First-principles data

free-standing (001) slab of tetragonal (P42/nmc) HfO2 with 6 cation layers, indices for (a, b, c) = (3.6, 3.6, 5.2) Å, 1 HF(ads) per 25 Å² on each side; HSE06 on r²SCAN+rVV10 geometries (remark: not checked against measurements; the film left that phase as it relaxed, and what it became depends on the search; sensitive to the arrangement of H); magnitude of the difference between its faces' vacuum levels: 0.23 eV
isolated slab with 2 metal-atom layers built from bulk ferroelectric Pca21 Hf0.5Zr0.5O2 in the (010) orientation, polar axis: c, ordering: alternate Hf and Zr planes, adsorbate loading per face: 2 H2O per 27 Å²; r²SCAN on r²SCAN+rVV10 geometries (remark: not checked against measurements; sensitive to the arrangement of H); magnitude of the difference between its faces' vacuum levels: 0.00 eV
isolated slab with 6 metal-atom layers built from bulk ferroelectric Pca21 ZrO2 in the (010) orientation, polar c axis, coverage of 1 H2O per 27 Å² on each face; HSE06 on r²SCAN+rVV10 geometries (remark: not checked against measurements; sensitive to the arrangement of H); magnitude of the difference between its faces' vacuum levels: 0.00 eV; change in ionisation energy from the bare film (from the bulk band edge, mean of both faces): -0.70 eV